We ran DFT-LDA on Mn2 O6 Sb1 Sc1 in R3 (remark: not the ground state; doubtful: it includes the strain energy of another functional's geometry) and found that its heat of formation is -2.11 eV/atom.
When Cr3 Hf2 Mn1 in R-3m is calculated with SCAN, the V/N is 14.0 Å³/atom.